Simulation summary

formula	symmetry	system	functional	remark	result
Ni8In	I4/mmm, #139	(100) slab, 7.6 Å film	PBEsol+DMFT	-	calculated band gap 0.0 eV
VGe2	Fmmm	-	mBEEF	-	density of states within about 0.4 eV of the Fermi energy 0.471 states/eV per atom
CoPd2Al3	P4/mmm, #123	(110) slab, 8.2 Å film	HSE06 hybrid DFT	doubtful: it includes the strain energy of another functional's geometry	γ_surf 1.5 J/m2
ordered Mg1.5Zn0.5Au	P4/mmm, #123	Pt on the Au site, 1 in 16	optB88-vdW	doubtful: it includes the strain energy of another functional's geometry	substitution energy -0.5 eV
MgLa2Zn3	P4/mmm	-	PET-OMat-S (machine-learned potential)	doubtful: it relaxed to a cell whose proportions differ from the given one's by over 8%	elastic stiffness coefficient c44 16.37 GPa; νH 0.327
HCdOF	Pmn2_1, #31	(010) slab, 11.0 Å film	vdW-DF3-opt2	-	E_vac − E_CBM 5.1 eV
EuCuOSe	P4/nmm, #129	(100) slab, 3.9 Å film	r2SCAN meta-GGA	-	workfunction 5.1 eV
Ti2Ru3Sb2	R3m	(11-20) surface, 10.9 Å film	r2SCAN meta-GGA	-	E_vac − E_CBM 4.0 eV
beta-niobium hemicarbide	-	Mg on the Nb site, 1 in 18	r2SCAN meta-GGA	-	substitution energy 2.1 eV
Y2Ga2Se	R-3m, #166	I on the Se site, 1 in 7	HSE06 hybrid DFT	-	density of states within about 0.4 eV of the Fermi energy 0.177 states/eV per atom
MgZr9In2	P4/mmm, #123	neutral In vacancy, 24-atom cell, from the pure elements	HSE06 hybrid DFT	doubtful: it includes the strain energy of another functional's geometry	energy of formation 4.2 eV
Fr2Se3	Cmc2_1, #36	(110) slab, 6.5 Å film	r2SCAN+D3(BJ)	-	E_vac − E_CBM 2.2 eV
ordered PtGe0.5Si0.5	Pmma, #51	-	optB88-vdW	-	density of states within about 0.4 eV of the Fermi energy 0.219 states/eV per atom
La2CoPtGe4	Amm2, #38	(110) slab, 7.6 Å film	r2SCAN meta-GGA	doubtful	calculated band gap 0.0 eV
Sc2BiSbS4	C2, #5	-	GGA-PBEsol	-	density of states within about 0.4 eV of the Fermi energy 0.163 states/eV per atom; max. Γ phonon freq. (computed cell) 361.3 1/cm
Mg2Ir3Zn3	Amm2, #38	(010) slab, 17.8 Å film	DFT-LDA	doubtful: it includes the strain energy of another functional's geometry	γ_surf 2.1 J/m2
L12 Fe3Pt	-	In on the Fe site, 1 in 24	r2SCAN meta-GGA	doubtful: the cells may differ in a second way, such as a distortion that only some of them made, so their differences needn't come from the stated change	density of states within about 0.4 eV of the Fermi energy 0.702 states/eV per atom; near-EF spin polarization -69.75 %; total spin moment ms of the cell 71.04 μ_B; maximum spin magnetic moment on a single atom 3.264 μ_B
HfMnO4	P2/c, #13	F on the O site (next to 2 Hf and 1 Mn), 1 in 16	r2SCAN meta-GGA	not the ground state	unit-cell edge length a 4.773 Å; lattice parameter b 5.262 Å; unit-cell parameter c 5.014 Å; mean dopant–neighbour distance over the 3 closest atoms 2.138 Å; change in average atomic volume 2.052 %
Ca2Pt3CuGa4	P-4m2, #115	La on the Ca site, 1 in 8	r2SCAN meta-GGA	-	unit-cell edge length a 4.258 Å; unit-cell parameter c 10.29 Å; mean dopant–neighbour distance over the 16 closest atoms 3.316 Å; change in average atomic volume 0.557 %
RuNiCu8Al2	P3m1	Au substituting for Ni, 1 in 4	r2SCAN meta-GGA	-	unit-cell edge length a 4.101 Å; unit-cell parameter c 10.02 Å; mean dopant–neighbour distance over the 8 closest atoms 2.610 Å; change in average atomic volume 1.555 %
Ba2UCoS6	Fm-3m	neutral Co vacancy, 40-atom cell	GGA-PBEsol	-	average outward relaxation of the first-neighbor shell around the defect 0.077 Å; maximum displacement of a host atom from its unrelaxed position 0.077 Å
Hf6NiSe2	P-62m, #189	-	GGA-PBEsol	-	elastic stiffness coefficient c33 214.8 GPa; elastic stiffness coefficient c44 82.18 GPa; νH 0.286; polycrystalline longitudinal sound velocity 4.261 km s⁻¹; transverse elastic wave velocity in the polycrystal 2.331 km s⁻¹; elastic Debye temperature θD 294.0 K
ZrIrP	P31m, #157	Ni on the Ir site, 1 in 9	MACE-MPA-0 (machine-learned potential)	-	substitution energy 0.2 eV
TaSn2S2Se4	P3m1	neutral Se-on-S antisite (next to 3 Sn), 36-atom cell	r2SCAN meta-GGA	-	density of states within about 0.4 eV of the Fermi energy 0.237 states/eV per atom